Computed values

* CsRbSiTeSe2 (C2/m, no. 12): r2SCAN+rVV10 mean Bader atomic volume of cesium 40.2 Å^3, mean Bader atomic volume of rubidium 30.1 Å^3, mean Bader atomic volume of silicon 11.1 Å^3, mean Bader atomic volume of tellurium 54.2 Å^3, mean Bader atomic volume of selenium 42.3 Å^3
* ScNiSi (Pnma, no. 62): r²SCAN mean Bader atomic volume of scandium 10.5 Å^3, mean Bader atomic volume of nickel 15.7 Å^3, mean Bader atomic volume of silicon 17.9 Å^3
* EuGa2Se2S2 (Cccm, no. 66): r2SCAN+rVV10 mean Bader atomic volume of europium 21.0 Å^3, mean Bader atomic volume of gallium 12.8 Å^3, mean Bader atomic volume of selenium 32.0 Å^3, mean Bader atomic volume of sulfur 29.1 Å^3
* C8H14N6S2Zn (P-1, no. 2): r2SCAN+rVV10 mean Bader atomic volume of zinc 11.4 Å^3, mean Bader atomic volume of carbon 8.3 Å^3, mean Bader atomic volume of nitrogen 13.3 Å^3, mean Bader atomic volume of hydrogen 6.2 Å^3, mean Bader atomic volume of sulfur 27.8 Å^3
* Ba12MgZn5 (Immm, no. 71): r²SCAN mean Bader atomic volume of barium 42.0 Å^3, mean Bader atomic volume of magnesium 71.1 Å^3, mean Bader atomic volume of zinc 44.8 Å^3
* SrGeRuO6 (P-31c, no. 163): r²SCAN mean Bader atomic volume of strontium 17.7 Å^3, mean Bader atomic volume of germanium 6.1 Å^3, mean Bader atomic volume of ruthenium 9.5 Å^3, mean Bader atomic volume of oxygen 14.4 Å^3
* KSc5Po8 (C2/m): r2SCAN+rVV10 mean Bader atomic volume of potassium 26.6 Å^3, mean Bader atomic volume of scandium 12.5 Å^3, mean Bader atomic volume of polonium 47.4 Å^3
* Fe3RhSb8 (P2/m, no. 10): r²SCAN mean Bader atomic volume of iron 13.4 Å^3, mean Bader atomic volume of rhodium 18.7 Å^3, mean Bader atomic volume of antimony 24.7 Å^3
* Sc3FeAl3Ge2 (P-62m): r²SCAN mean Bader atomic volume of scandium 11.5 Å^3, mean Bader atomic volume of iron 27.6 Å^3, mean Bader atomic volume of aluminum 10.9 Å^3, mean Bader atomic volume of germanium 29.2 Å^3
* Cu2TcCl6 (R-3, no. 148): r2SCAN+rVV10 mean Bader atomic volume of copper 14.4 Å^3, mean Bader atomic volume of technetium 12.7 Å^3, mean Bader atomic volume of chlorine 24.8 Å^3
* Ti4AgGa5 (P4/mmm): r²SCAN mean Bader atomic volume of titanium 11.9 Å^3, mean Bader atomic volume of silver 17.4 Å^3, mean Bader atomic volume of gallium 18.3 Å^3
* ScZr4 (Imma, no. 74): r²SCAN mean Bader atomic volume of scandium 13.4 Å^3, mean Bader atomic volume of zirconium 25.9 Å^3
* HfTi4Nb2 (R-3m, no. 166): r²SCAN mean Bader atomic volume of hafnium 22.9 Å^3, mean Bader atomic volume of titanium 14.9 Å^3, mean Bader atomic volume of niobium 23.1 Å^3
* YZnInTe3 (Pnma, no. 62): r2SCAN+rVV10 mean Bader atomic volume of yttrium 16.2 Å^3, mean Bader atomic volume of zinc 16.0 Å^3, mean Bader atomic volume of indium 29.0 Å^3, mean Bader atomic volume of tellurium 41.3 Å^3
* CsPu2F7 (Cmmm, no. 65): r2SCAN+U mean Bader atomic volume of cesium 38.5 Å^3, mean Bader atomic volume of plutonium 18.4 Å^3, mean Bader atomic volume of fluorine 17.4 Å^3
* Y2Fe2B2CN (P4mm): r²SCAN mean Bader atomic volume of yttrium 12.9 Å^3, mean Bader atomic volume of iron 12.4 Å^3, mean Bader atomic volume of boron 7.9 Å^3, mean Bader atomic volume of carbon 16.0 Å^3, mean Bader atomic volume of nitrogen 14.3 Å^3
* Lu2AlSi2 (Immm, no. 71): r²SCAN mean Bader atomic volume of lutetium 15.4 Å^3, mean Bader atomic volume of aluminum 13.5 Å^3, mean Bader atomic volume of silicon 25.1 Å^3
* La6ZnIn (I4/mmm, no. 139): r²SCAN mean Bader atomic volume of lanthanum 34.2 Å^3, mean Bader atomic volume of zinc 30.5 Å^3, mean Bader atomic volume of indium 37.0 Å^3
* NiPd4Al (Cmmm): r²SCAN mean Bader atomic volume of nickel 10.8 Å^3, mean Bader atomic volume of palladium 16.7 Å^3, mean Bader atomic volume of aluminum 5.6 Å^3
* Cs2K4Cu2O5 (C2): r2SCAN+U mean Bader atomic volume of cesium 34.9 Å^3, mean Bader atomic volume of potassium 19.7 Å^3, mean Bader atomic volume of copper 15.2 Å^3, mean Bader atomic volume of oxygen 17.9 Å^3
* Ba2SrTi2O7 (I4/mmm, no. 139): r²SCAN mean Bader atomic volume of barium 22.8 Å^3, mean Bader atomic volume of strontium 15.7 Å^3, mean Bader atomic volume of titanium 6.8 Å^3, mean Bader atomic volume of oxygen 13.1 Å^3
* Rb4CaNp3O12 (Im-3m, no. 229): r2SCAN+U mean Bader atomic volume of rubidium 22.4 Å^3, mean Bader atomic volume of calcium 12.3 Å^3, mean Bader atomic volume of neptunium 13.9 Å^3, mean Bader atomic volume of oxygen 14.7 Å^3
* PdAg3 (I4/mmm): r²SCAN mean Bader atomic volume of palladium 17.3 Å^3, mean Bader atomic volume of silver 16.4 Å^3
* KTlAgCl3 (P2_1/m, no. 11): r2SCAN+rVV10 mean Bader atomic volume of potassium 20.8 Å^3, mean Bader atomic volume of thallium 30.0 Å^3, mean Bader atomic volume of silver 20.2 Å^3, mean Bader atomic volume of chlorine 31.9 Å^3